Simulation summary

Task: estimate the r2SCAN+rVV10 result for the reaction F* + H* → HF(g) (recombinative desorption) at neighbouring atoms of two dimers in one row (Ge-F and Ge-H) on otherwise H-saturated Ge(001)(2×1) (surface supercell of 2.56 nm²) (remark: this method missed its lab check on barriers).
Answer: activation barrier 1.88 eV, activation energy of the reverse reaction starting from the adsorbed products 0.22 eV and energetic span δE, max(E_j − E_i) with state j after state i, desorption included 2.05 eV

Q: What does rev-vdW-DF2 give for subsurface interstitial N under the ferromagnetic Co(0001) surface (N coverage 10.5 atoms/nm² (5 per cell), most weakly bound atom at its most stable site 2.15–4.3 Å below the surface, the rest staying adsorbed)?
A: The magnitude of the largest host-atom displacement from all N in the simulation cell is 0.33 angstrom and the elastic energy stored in the cell's host lattice by all its nitrogen atoms is 1.06 eV.

Task: estimate the ωB97X-D3(BJ) result for the gas-phase oxidative addition Ir(CH2CHCH2)(CO)2 + SiH2Cl2 → Ir(CH2CHCH2)(SiH2Cl)Cl(CO)2 (remark: the path may end in a higher isomer of the product).
Answer: Si–Cl distance in the product (broken bond) 4.80 angstrom, Mayer bond order (MBO) of the cleaved Si–Cl bond in the product 0.12 and Mayer's bond order for the new iridium-silicon bond in the reaction product 0.84

Q: What does DD-r2SCAN give for antimony incorporated on the hafnium sublattice in HZO (HfZrO4) (space group No. 7) (M_tot = 0 μ_B at q = -3, M_tot = 1 μ_B at q = -4, metastable state at q = -4) (remark: one charge is never the lowest (negative U); the same atoms are lower as another defect; the host also self-traps holes; such values missed their lab check)?
A: The emission bandwidth at 0 K for hole capture by a center of charge -4 is 0.54 eV.

Task: estimate the harmonic transition-state theory on r2SCAN+rVV10//rev-vdW-DF2 result for the reaction SiClI2* → SiI2* + Cl* on Mo/Si-terminated tetragonal MoSi2(110) (remark: the same calculation in rev-vdW-DF2 missed its lab check on barriers).
Answer: log10 of the rate constant of the forward reaction in s⁻¹ at 200 °C 6.4, log10 of the rate constant of the forward reaction in s⁻¹ at 300 °C 7.4, log10 of the rate constant of the forward reaction in s⁻¹ at 400 °C 8.2 and log10 of the backward rate constant in site⁻¹ s⁻¹ at 300 °C and unit coverages 8.0

Q: What does harmonic transition-state theory on optB88-vdW//rev-vdW-DF2 give for the reaction CpH* → (Cp)* + H* on Ir(100) (remark: the same calculation in rev-vdW-DF2 missed its lab check on barriers)?
A: The log10 of the rate constant of the forward reaction in s⁻¹ at 200 °C is 10.4, the log10 of the rate constant of the forward reaction in s⁻¹ at 300 °C is 11.0, the log10 of the rate constant of the forward reaction in s⁻¹ at 400 °C is 11.4, the log10 of the backward rate constant in site⁻¹ s⁻¹ at 300 °C and unit coverages is 3.6 and the common logarithm of the reaction probability per molecule striking the surface from the gas at 300 °C is 0.0.

Task: estimate the PBEsol on r2SCAN geometries result for lanthanum incorporated on the iridium sublattice in iridium dioxide (IrO2) (space group No. 136) (chemical potentials bounded by the elemental phases or spontaneous vacancy formation, competing compounds not considered) (remark: not checked against measurements).
Answer: heat of solution of bulk lanthanum at the Ir-rich limit -3.68 eV and heat of solution of bulk lanthanum at the O-rich limit -6.33 eV

Task: estimate the HSE result for phosphorus incorporated on the nitrogen sublattice in β-silicon nitride (Wyckoff 6h N site, charge state -2, off-centre P) (remark: its small supercell probably lowers the symmetry).
Answer: minimum principal value of the onsite force-constant tensor Φ_ii of the phosphorus atom 6.2 eV/Å², intermediate principal on-site spring constant k_mid of phosphorus 24.7 eV/Å² and largest eigenvalue of the on-site force-constant matrix of P 32.6 eV/Å²

Task: estimate the optB86b-vdW on r2SCAN geometries result for vacancy-assisted scandium migration in ruthenium aluminide (RuAl) (space group No. 221) (replacing aluminum, with an aluminum-site vacancy as its partner) (remark: the same calculation in r2SCAN missed its lab check; a structure wasn't relaxed in its final electronic state; an upper bound; the vacancy wasn't relaxed in its final electronic state).
Answer: E_a for diffusion at constant c_v 2.99 eV

Q: What does r2SCAN+rVV10//rev-vdW-DF2 give for SiH3 adsorbed on Si-terminated MnP-type RhSi(011) (axes b < a < c) precovered with 10.1 F per nm² (1.58 nm² cell) (remark: the same calculation in rev-vdW-DF2 missed its lab check on clean surfaces; the surface itself rearranges; the layer rearranges into a lower form than its reference; the layer has a lower arrangement that the search missed; may include a further rebuilding of the surface)?
A: The formation energy (reference species: SiH4(g), H2(g)) is -1.53 eV.

Task: estimate the HSE06 on r2SCAN geometries result for interstitial B at the C-core 90° Lomer dislocation in silicon carbide (SiC) (space group No. 216) (Burgers vector 1/2⟨110⟩, line along ⟨110⟩, glide plane (001), core structure: 5/7 ring, one defect per 12.3 Å of line) (remark: not checked against measurements; the crystal between the cell's cores is strongly sheared).
Answer: stable q (core site, E_F − E_V = E_g/2) 1 e, stable q (bulk site, E_F − E_V = E_g/2) 3 e, +3/+2 charge-state transition energy in the bulk crystal, away from the dislocation, referenced to the bulk valence band edge 1.39 eV and +2/+1 charge-state transition energy in the bulk crystal, away from the dislocation, referenced to the bulk valence band edge 1.58 eV

Task: estimate the r2SCAN ΔSCF on r2SCAN+rVV10 geometries result for a Zr atom (in Cl3Zr; bonded to 3 Cl, and to 3 O of the surface) of the adsorbed product of the step O-H* + ZrCl4 → O-ZrCl3* + HCl on hydroxylated hexagonal La2O3(0001) surface at a coverage of 10.0 OH nm⁻² (surface coverage 0.83 nm⁻²) (remark: not checked against measurements; one of several forms of this termination; the surface is metastable, as it has a lower form; the product may have lower forms; a little less sure, as it converged slowly; less sure for a transition metal in a compound).
Answer: shift in Zr 3d5/2 core ionisation energy relative to zirconium attached to 4 Cl in ZrCl4 gas -3.85 eV and Zr 3d5/2 final-state shift (screening part only) vs. Zr bonded to 4 Cl in ZrCl4(g) -1.10 eV

Q: What does r²SCAN give for an O atom (bonded to 2 In and 1 Zn; to 3 In and 1 Zn without the defect; 2.80 Å from the defect) at an O vacancy with one H 2.4 Å away (charge -1; as H on metal; the missing O was bonded to 1 In and 2 Zn; the metals nearest to the vacant site are Zn at 1.5 Å, Zn at 1.6 Å, In at 2.4 Å, Zn at 2.8 Å and Zn at 2.9 Å) in amorphous oxide with a metal composition of In:Ga:Zn = 5:1:6 (remark: such values missed their lab check; a learned potential made the glass; it may ionize in a larger cell; metals trap two of the electrons, and in HSE06 such forms are almost never as stable as charge +1; the sign means little, as η is near 1)?
A: The ¹⁷O quadrupole coupling constant (C_Q) is 2.26 MHz and the electric field gradient asymmetry parameter is 0.90.

Task: estimate the HISS result for an O vacancy with Mg in place of Hf beside it near the interface of monoclinic HfO2(001) on amorphous SiO2 (0.2 Å into the monoclinic HfO2 from interface 1) (remark: one site in one model; the defect moves or rebonds away from this site; a nearby site is lower; a lower state of another sort isn't counted; involves a charge at which the stack's own anions bond to each other; the same calculation in HSE06 missed its lab check).
Answer: (+2/0) charge transition level above the VBM of monoclinic HfO2 2.49 eV

Q: What does HSE give for strontium incorporated on the zirconium sublattice in m-zirconium oxide (total spin moment of 1 μB in the -1 charge state and 0 μB in the -2 charge state) (remark: one charge is never the lowest (negative U); from an extrapolated curve; such barriers missed their lab check, and real ones can be far lower)?
A: The ΔE_b for e⁻ capture (Marcus), initial charge state -1 is 1.26 eV.

Task: estimate the RPBE-D3(0) on r2SCAN+rVV10 geometries result for one H2O molecule on free-standing monolayer h-BN with a 13-atom hole (the three rings about one B) whose 9 rim atoms each carry one H (remark: r2SCAN+rVV10 missed its lab check on the few such cases measured; partly strain, at r2SCAN+rVV10's lattice constant; this method shows no barrier at that structure).
Answer: translocation barrier measured from the physisorption minimum -0.001 eV